Computed values

1. orthorhombic ordered AlAs₀.₂₅P₀.₇₅ [Amm2]: r²SCAN mean electron effective mass 0.31 electron masses
2. orthorhombic ordered CdS₀.₇₅Te₀.₂₅ [Pmn2₁]: r²SCAN mean electron effective mass 0.14 electron masses
3. monoclinic GeMg₄S₂Te₃ [Cm]: LAK mean electron effective mass 0.36 electron masses
4. trigonal LuNaPoTe [P3m1], 3 + 3 superlattice: r²SCAN mean electron effective mass 0.48 electron masses
5. monoclinic Hg₂I₂O₄PSb [Pm]: rVV10 mean electron effective mass 0.78 electron masses
6. hexagonal CsIrSe₂ [P6₃/mmc]: GGA-PBEsol mean electron effective mass 0.31 electron masses
7. monoclinic BiLaO₄ [C2/c]: TM mean electron effective mass 0.38 electron masses
8. monoclinic Ba₃N₂S₂Sr₂ [Cm]: GGA-PBEsol mean electron effective mass 0.33 electron masses
9. tetragonal MnSe₄Zn₃ [P4̄2m]: N12 mean electron effective mass 1.49 electron masses
10. monoclinic MgSSe₅Zn₅ [Pm]: r2SCAN+D4 mean electron effective mass 0.15 electron masses
11. monoclinic Br₂I₄Na₂Th [C2/m]: GGA-PBEsol (remark: doubtful) mean electron effective mass 1.82 electron masses
12. rhombohedral CCuNSe [R3m]: EV93 (remark: doubtful) mean electron effective mass 1.24 electron masses
13. MgCd3Zn2S6 [P3m1]: HSE mean electron effective mass 0.20 electron masses
14. orthorhombic AgCuSe₆Sr₂Y₂ [Amm2]: r²SCAN mean electron effective mass 0.67 electron masses
15. triclinic AlGaSSe₂TeZn [P1]: HISS mean electron effective mass 0.24 electron masses
16. trigonal BGaNP [P3m1], -3.6% biaxial strain in the (0001) plane, other dimensions held: optB88-vdW mean electron effective mass 0.26 electron masses
17. Ba2AlTaO6 [Fm-3m]: TASK mean electron effective mass 0.98 electron masses
18. Rb2SrOsO6 [Fm-3m]: r²SCAN mean electron effective mass 0.88 electron masses
19. trigonal Hf₂S₂Se₄Sn [P3m1]: r2SCAN+rVV10 mean electron effective mass 0.46 electron masses
20. orthorhombic Cd₂S₄Th [Cmmm]: r²SCAN mean electron effective mass 0.23 electron masses
21. Zn2SnGeSb4 [I-4]: HSE mean electron effective mass 0.03 electron masses
22. monoclinic BeHgTe₃Zn [Cc]: GLLB-SC mean electron effective mass 0.11 electron masses
23. Cs2RbIrO6 [Fm-3m]: r²SCAN mean electron effective mass 1.26 electron masses
24. orthorhombic MgO₅Si₂ [Cmcm]: GGA-PBEsol mean electron effective mass 0.46 electron masses
25. tetragonal cadmium cyanamide [I4̄m2]: r²SCAN mean electron effective mass 0.70 electron masses
26. hexagonal Ge₅Si [P6₃mc]: r²SCAN (remark: doubtful) mean electron effective mass 0.12 electron masses
27. CsAsSTe [R3m]: HSE mean electron effective mass 0.16 electron masses
28. tetragonal AsLiN₂ [I4̄2d]: GGA-PBEsol mean electron effective mass 0.41 electron masses
29. orthorhombic AlCaGaS₄ [Cmcm]: r²SCAN mean electron effective mass 0.49 electron masses
30. rhombohedral AlCdPSe [R3m]: GGA-PBEsol mean electron effective mass 0.12 electron masses
31. monoclinic ClHg₃I₂P [Pm]: GGA-PBEsol mean electron effective mass 0.13 electron masses
32. rhombohedral Cu₃S₃SeV [R3m]: GGA-PBEsol mean electron effective mass 1.60 electron masses